With DFT-r2SCAN, we obtain for Ge2Sb2Te5 in P1 (P1 order with 44% unlike pairs) (remark: doubtful: it includes the strain energy of another functional's geometry) an energy relative to the Cm ordering of -0.096 meV atom⁻¹.